Computed values

1. Na4HgNiO3 (P4/mmm): DFT (r2SCAN) magnetic moment 0.00 μB/atom
2. zirconium tungsten oxide (ZrW2O7) (P-1): r2SCAN+rVV10 magnetic moment 0.00 μB/atom
3. V6FeSn (Pm-3): DFT (r2SCAN) magnetic moment 0.00 μB/atom
4. tungsten sulfide (W2S5) (P3m1): r2SCAN+rVV10 magnetic moment 0.00 μB/atom
5. nickel boride (Ni7B) (Pnma): DFT (r2SCAN) (remark: the magnetic order is undecided) magnetic moment 0.00 μB/atom
6. barium tungsten fluoride (BaWF8) (P21/c): DFT (r2SCAN) magnetic moment 0.00 μB/atom
7. LaYCrO6 (Pc): DFT (r2SCAN) magnetic moment 0.00 μB/atom
8. Fe4O5 (Cmcm): r2SCAN+U magnetic moment 0.00 μB/atom
9. lutetium vanadium oxide (Lu2VO5) (Pnma): r2SCAN+U magnetic moment 0.00 μB/atom
10. cadmium telluride (CdTe) (Pbca): HSEsol magnetic moment 0.00 μB/atom
11. Ta2IrBa2TlO9 (P-3m1): DFT (r2SCAN) magnetic moment 0.00 μB/atom
12. Mn2Be2Zn9As2Te10 (P-4m2): r2SCAN+rVV10 magnetic moment 0.00 μB/atom
13. copper titanium oxide (Cu2TiO5) (C2/c): DFT (r2SCAN) magnetic moment 0.00 μB/atom
14. zinc tungsten oxide (ZnW2O5) (P1): DFT (r2SCAN) magnetic moment 0.00 μB/atom
15. Be6P3N (Ia-3): DFT (r2SCAN) magnetic moment 0.00 μB/atom
16. Na3VH6 (P21/c): r2SCAN+rVV10 (remark: the magnetic order is undecided) magnetic moment 0.20 μB/atom
17. gold titanium silicide (Au2TiSi) (Pmmn): DFT (r2SCAN) magnetic moment 0.00 μB/atom
18. gallium carbide (Ga5C) (P-6m2): DFT (r2SCAN) magnetic moment 0.00 μB/atom
19. aluminum hafnium nitride (Al2Hf3N5) (P3m1): DFT (r2SCAN) (remark: the magnetic order is undecided) magnetic moment 0.03 μB/atom
20. bismuth iridium selenide (Bi2IrSe5) (P-3m1): r2SCAN+rVV10 magnetic moment 0.00 μB/atom
21. InAl3Bi4 (P-43m): r2SCAN+rVV10 magnetic moment 0.00 μB/atom
22. Cr2SiSe5 (P21/m): r2SCAN+rVV10 (remark: the magnetic order is undecided) magnetic moment 0.00 μB/atom
23. Fe19Ga9O40 (C2): r2SCAN+U magnetic moment 0.90 μB/atom
24. MgScNb2N5 (Cm): DFT (r2SCAN) magnetic moment 0.00 μB/atom
25. yttrium indium oxide (YIn3O6) (R-3): DFT (r2SCAN) magnetic moment 0.00 μB/atom
26. cesium iron tungsten oxide (CsFe3W2O11) (P321): r2SCAN+U magnetic moment 0.00 μB/atom
27. Bi2MoO5 (P1): r2SCAN+rVV10 magnetic moment 0.00 μB/atom
28. FeNaB2O6 (C2/c): DFT (r2SCAN) magnetic moment 0.00 μB/atom
29. tungsten nitride (W2N3) (P-62m): DFT (r2SCAN) magnetic moment 0.00 μB/atom
30. AlMn2O2F3 (Cm): r2SCAN+U magnetic moment 0.00 μB/atom
31. CaNF (C2): DFT (r2SCAN) magnetic moment 0.00 μB/atom
32. W26Ge (Im-3m): DFT (r2SCAN) magnetic moment 0.00 μB/atom